First-principles data

Compound, Symmetry, Method, States at the Fermi level [per eV per atom]
Ni6 Pd1 Sc12, Im-3, r2SCAN, 0.90
Ca1 Ge1 N1 Ni1, P4/nmm, r2SCAN, 0.26
Ag2 In4 Sn1, Cm, r2SCAN, 0.41
Sc3PtAl3Si2, P-62m, r2SCAN, 0.41